Simulation summary

| crystal | symmetry | case | theory | remark | ω_max(Γ) [1/cm] |
|---|---|---|---|---|---|
| SnSi3C4 | P3m1 | - | PBEsol | without LO-TO splitting | 903 |
| Ta2O5 | I4/mmm | - | PBEsol | without LO-TO splitting | 1044 |
| Al2NP | R3m | (0001) biaxial strain, ε = +1% | PBE+D3(BJ) | without LO-TO splitting | 646 |
| FeVSb | F-43m | keeping the NbFeSb lattice | PBEsol | without LO-TO splitting | 246 |